First-principles data

When a beryllium substitutional on indium (Be_In) in bixbyite In2O3 in Ia-3 (charge +1, spin 1, on the In site with 6 O at a mean 2.19 Å, about C1 symmetry, nucleus: Be with 3 O at 1.59 to 1.66 Å, part of the defect, 2.95 Å from the atom with the most spin) is calculated with r²SCAN on HSE06 geometries (remark: a lower, rearranged state exists), the isotropic hyperfine coupling constant for ⁹Be is 0.38 MHz, the ⁹Be anisotropic hyperfine parameter b (A∥ = a + 2b) is 0.17 MHz, the ⁹Be quadrupole coupling constant is 1.91 MHz and the Voronoi spin population of the atom is -0.006 electrons.
When the nitrogen-germanium pair (N_C–Ge_C) in C in Fd-3m (charge 0, spin 1/2, about Cs symmetry, nucleus: C with 3 C at 1.49 Å, with the most spin) is calculated with HSE06 hybrid DFT, the principal ¹³C hyperfine coupling constant of smallest magnitude is 112 MHz, the A(¹³C) principal value (second largest in magnitude) is 113 MHz, the ¹³C hyperfine tensor eigenvalue with the largest absolute value is 318 MHz and the part of the ¹³C hyperfine constant a_iso due to core-electron spin polarization is -82.1 MHz.
We ran HSE06 hybrid DFT on Mg on Al's site next to interstitial H in wurtzite AlN in P63mc (charge -1, spin 1/2, about Cs symmetry, nucleus: N with 4 Al at 1.87 to 1.92 Å and 1 H at 2.14 Å, 2.14 Å from the atom with the most spin) (remark: this charge is never the stable one) and found that its smallest-magnitude principal value of the ¹⁴N hyperfine tensor is 8.26 MHz, its ¹⁴N HFC principal value Aii (second largest in magnitude) is 8.26 MHz, its largest-magnitude principal value of the ¹⁴N hyperfine tensor is 16.9 MHz and its core spin-polarisation contribution to the ¹⁴N Fermi contact term is -2.49 MHz.
We ran r2SCAN meta-GGA on brittle cleavage parallel to the (100) crystallographic plane of SiC in F-43m (complementary Si- and C-terminated surfaces, initial interplanar distance 1.09 Å at the cleavage plane) (remark: not checked against measurements; may depend on the slab's thickness) and found that its Griffith work of fracture after relaxation in a 1×1 in-plane cell (both fracture surfaces together) is 9.91 J m⁻², its rigid W_sep (both faces together, unrelaxed) is 10.69 J m⁻² and its rigid W_sep per broken bond is 3.16 eV.
When an O atom (neighbours In at 2.04 Å (which has 5 O), In at 2.10 Å (5 O), In at 2.10 Å (5 O); 3.03 Å from the defect) at an O vacancy (charge +2; the missing O was bonded to 4 In and 1 Zn; nearest metals Zn at 2.3 Å, In at 2.4 Å, In at 2.4 Å, In at 2.5 Å and In at 2.8 Å) in amorphous In-Zn oxide (In:Zn = 2:1) is calculated with r2SCAN meta-GGA (remark: not checked against measurements; a learned potential made the glass; includes a lasting rearrangement of the glass; without the cell's charged background, about 0.2 eV higher per unit of positive charge; with the core hole its sign may differ), the initial-state contribution to the O 1s binding energy shift from the average over O atoms in the defect-free film is -0.24 eV and the initial-state O 1s core-level binding energy shift relative to the same atom in the defect-free structure is -0.53 eV.
When one H2O molecule in a-MgSiO3 (TS geometry at one supercell's bottleneck, centred 1.51 Å from the nearest atom of the empty host, with a closest H–O contact of 1.69 Å) is calculated with r²SCAN+rVV10 (remark: a learned potential made the glass; for the intact gas, which may also react with the glass; the gas reacts beyond the saddle; one of the path's saddles is unconfirmed, so the barrier may be too low; a lower path may be missing; the top is approximate, as no saddle converged), the harmonic wavenumber ν̃ of the highest-frequency guest mode in a rigid glass matrix is 3430 cm^-1, the guest harm. vib. freq. (2nd highest, glass fixed) is 3120 cm^-1, the guest harm. vib. freq. (3rd highest, glass fixed) is 1600 cm^-1, the 4th highest harmonic vibrational wavenumber of the guest in the rigid glass is 1170 cm^-1, the 5th highest harmonic vibrational wavenumber of the guest in the rigid glass is 960 cm^-1 and the 6th highest harmonic vibrational wavenumber of the guest in the rigid glass is 520 cm^-1.
We ran PBEsol ΔSCF on r²SCAN geometries on the silicon-silicon pair (Si_B–Si_B) in cubic BN (charge 0, atom: B with 4 N at 1.57 to 1.58 Å, 2.4 Å from the defect) (remark: such values missed their lab check, which had only other elements) and found that its B 1s BE shift vs. pristine crystal is 0.20 eV.
When a Si atom (in C3H9Si; bonded to 3 C, and to O of the surface) of reacted SiMe3Cl (split into C3H9Si (on O) and Cl (on W)) on W(110), with half a layer of O in threefold hollows (2×1) (coverage 0.88 per nm²) is calculated with PBEsol ΔSCF on r²SCAN+rVV10 geometries (remark: not checked against measurements; other products may be lower), the BE(Si 2p3/2) + Φ(adsorbate-free surface) − BE(Si 2p3/2, Si bonded to 3 C and Cl in SiMe3Cl gas) is -0.79 eV.
When a carbon substitutional on oxygen (C_O) in cubic CeO2 is calculated with DD-RSH-CAM (remark: a charge may not be stable; r2SCAN misplaces the host's 4f levels), the (+/4+) charge transition level above the VBM is 3.46 eV and the (+/4+) charge transition level below the CBM is 1.67 eV.
We ran r2SCAN meta-GGA on an O atom (bonded to 4 In; to 3 In without the defect; 3.15 Å from the defect) at interstitial H (charge -1; as a hydroxyl; nearest metals Ga at 2.4 Å, In at 2.6 Å, In at 2.7 Å, In at 2.7 Å and In at 3.2 Å) in amorphous 10:1:1 indium-gallium-zinc oxide (remark: such values missed their lab check; a learned potential made the glass; metals trap two of the electrons, and in HSE06 such forms are almost never as stable as charge +1; includes a lasting rearrangement of the glass) and found that its C_Q (e²qQ/h) of ¹⁷O is 1.78 MHz and its electric field gradient asymmetry parameter is 0.48.
We ran RPBE on Al diffusion along the Σ13 (431)[-111] STGB in bcc Mo (remark: the same calculation in r2SCAN missed its lab check) and found that its Em of the Al–vacancy complex on Mo sites, ∥ [-111] is 0.92 eV, its Em of the Al–vacancy complex on Mo sites, ∥ [2-57] is 1.14 eV, its Em(Al_i) along [-111], interstitial or interstitialcy is 0.81 eV and its Em(Al_i) along [2-57], interstitial or interstitialcy is 1.45 eV.
When the vacancy-calcium pair (V_O–Ca_Al) in corundum (Al2O3) (charge +2, spin 1/2, about C1 symmetry, nucleus: Al with 6 O at 1.84 to 2.02 Å, 2.02 Å from the atom with the most spin) is calculated with HSE06 hybrid DFT (remark: the isotropic part lacks core polarization), the smallest-magnitude principal value of the ²⁷Al hyperfine tensor is -9.90 MHz, the principal ²⁷Al hyperfine coupling of second-largest magnitude is -12.7 MHz and the ²⁷Al principal hyperfine constant Aii (largest in magnitude) is -12.9 MHz.